Computed values

Within DFT-r2SCAN, Cs2Rb2Li2BiSb (Pm) is found to have a mean nearest-neighbour (NN) distance of antimony for a coordination number of 2 of 2.679 Å and a mean nearest-neighbour (NN) distance of bismuth for a coordination number of 2 of 2.744 Å.